Boltzmann equation in PBEsol run on Er2HfS5 (C2/m), temperature: 300 finished: mean lattice thermal conductivity at 300 K by the Boltzmann equation in PBEsol = 4.99 W/(m K), lattice thermal conductivity in its worst direction at 300 K by the Boltzmann equation in PBEsol = 1.84 W/(m K), ratio of the best direction's lattice thermal conductivity to the worst's at 300 K by the Boltzmann equation in PBEsol = 3.92, mean width of the phonons, as a share of their frequency, at 300 K by the Boltzmann equation in PBEsol = 2.20 %, share of the lattice thermal conductivity that is tunnelling between modes at 300 K by the Boltzmann equation in PBEsol = 3.00 %
Boltzmann equation in PBEsol run on Heusler Ru2TiSn (Fm-3m, #225), temperature: 300 (remark: without scattering by electrons) finished: mean lattice thermal conductivity at 300 K by the Boltzmann equation in PBEsol = 17.93 W/(m K), lattice thermal conductivity in its worst direction at 300 K by the Boltzmann equation in PBEsol = 17.93 W/(m K), ratio of the best direction's lattice thermal conductivity to the worst's at 300 K by the Boltzmann equation in PBEsol = 1.00